PbO, sheet, +2% uniaxial strain along a shortest lattice vector / DFT (PBEsol) (remark: without LO-TO splitting) / maximum zone-center phonon frequency (no LO-TO splitting) 515 cm⁻¹
Sr₃HfTi₂O₉ in P4/mmm, no. 123 / DFT (PBE) (remark: without LO-TO splitting) / maximum zone-center phonon frequency (no LO-TO splitting) 759 cm⁻¹
ZrGeN₂ in P4/mmm, no. 123 / DFT (PBEsol) (remark: without LO-TO splitting) / maximum zone-center phonon frequency (no LO-TO splitting) 457 cm⁻¹
titanium nitride (TiN) / PET-MAD-S 1.6 (machine-learned potential) (remark: without LO-TO splitting) / maximum zone-center phonon frequency (no LO-TO splitting) 535 cm⁻¹